{"formula": "(1 0 0)-oriented Ti2CSi surface", "sg": "P2_1/m", "case": "4.7 Å slab", "xc": "PET-OMAD-S (machine-learned potential)", "surface energy [J/m²]": 1.59}
{"formula": "HfTiN2", "sg": "P4/mmm", "case": "O substituting for N (next to 2 Hf and 4 Ti), 1 in 16", "xc": "PBEsol", "lattice constant a [Å]": 3.101, "lattice constant c [Å]": 4.363, "mean distance from the doped site to its 6 nearest neighbours [Å]": 2.314, "change in volume per atom [%]": 0.378}
{"formula": "(0 0 1)-oriented Cr2VTe4 surface", "sg": "C2/m", "case": "6.1 Å slab", "xc": "PBE", "work function [eV]": 4.74}
{"formula": "SnPtS2Se2", "sg": "C2/m", "xc": "PET-OMat-S+D3(BJ) (machine-learned potential)", "volume [Å³ per atom]": 22.3}
{"formula": "Sb4Se3Te3", "case": "two-dimensional (2D) nanosheet", "xc": "TPSS", "remark": "doubtful", "ionization energy [eV]": 5.22}
{"formula": "Mg2ZnCdCl8", "sg": "P-1", "xc": "MACE-MPA-0+D3(BJ) (machine-learned potential)", "formation energy [eV per atom]": -1.68}
{"formula": "ScCu2AlO4", "sg": "P-3m1", "xc": "HSEsol", "calculated smallest direct gap [eV]": 3.629}
{"formula": "Al3In2GaN6", "sg": "P1", "xc": "r2SCAN", "mean electronic relative permittivity": 5.364, "long-wavelength refractive index (mean over directions)": 2.316}